Calculated properties

We ran r2SCAN+rVV10 with HSE06 band edges on F-43m GaAs(110) on I-42d ZnGeAs2(110) (remark: not checked against measurements) and found that its valence offset (film less substrate) is -0.09 eV and its conduction offset (film less substrate) is 0.20 eV.

We ran HSE06 on I-42d AgInS2(110) on I-42d ZnSnP2(110) (remark: not checked against measurements) and found that its valence offset (film less substrate) is -0.54 eV and its conduction offset (film less substrate) is -0.81 eV.

When the ZnSiAs2 (110)/Ga2AsP (112) [zincblende (110)] interface, lattice match 2 is calculated with r2SCAN+rVV10 (remark: not checked against measurements), the valence offset (film less substrate) is 0.07 eV and the conduction offset (film less substrate) is 0.01 eV.

We ran r2SCAN+rVV10 with HSE06 band edges on the AgI (100)/Te (10-10) interface and found that its valence offset (film less substrate) is -0.29 eV and its conduction offset (film less substrate) is 1.57 eV.

When the CdSnAs2 (110)/CuGaTe2 (110) interface is calculated with r2SCAN+rVV10 (remark: not checked against measurements), the valence offset (film less substrate) is -0.41 eV and the conduction offset (film less substrate) is -1.01 eV.

We ran r2SCAN+rVV10 with HSE06 band edges on P42/nmc HfO2(101) on I41/amd ScVO4(100) and found that its valence offset (film less substrate) is 0.63 eV and its conduction offset (film less substrate) is 2.79 eV.

We ran r2SCAN+rVV10 with HSE06 band edges on the CuInTe2 (110)/trigonal SiO2 (01-11) interface and found that its valence offset (film less substrate) is 3.42 eV and its conduction offset (film less substrate) is -3.61 eV.

When Fm-3m TmN(100) on Pmc21 AlGaN2(100) [wurtzite (11-20)] is calculated with r2SCAN+rVV10 with HSE06 band edges (remark: 4f levels left out), the valence offset (film less substrate) is 1.85 eV and the conduction offset (film less substrate) is -1.60 eV.

When the MgGeP2 (001)/AlAs (100) interface, lattice match 2 is calculated with r2SCAN+rVV10 with dielectric-dependent hybrid r2SCAN band edges (remark: not checked against measurements), the valence offset (film less substrate) is -0.11 eV and the conduction offset (film less substrate) is -0.09 eV.

When I-42d MgSiAs2(110) on I-42d AgAlS2(110) is calculated with HSE06 (remark: not checked against measurements), the valence offset (film less substrate) is 1.25 eV and the conduction offset (film less substrate) is -0.19 eV.

When the CaCrO4 (101)/MgO (100) interface is calculated with r2SCAN+rVV10 with HSE06 band edges, the valence offset (film less substrate) is -1.48 eV and the conduction offset (film less substrate) is -4.61 eV.

When the BaO (100)/YOF (0001) interface is calculated with r2SCAN+rVV10 with HSE06 band edges, the valence offset (film less substrate) is 3.46 eV and the conduction offset (film less substrate) is 0.03 eV.